{"compound": "B₃P₂N", "space_group": "Cmcm", "method": "r2SCAN+rVV10", "remark": "doubtful: the cell and its end members may not have kept one structure", "energy of mixing from BN and BP in the P63/mmc structure [meV/atom]": 151.7}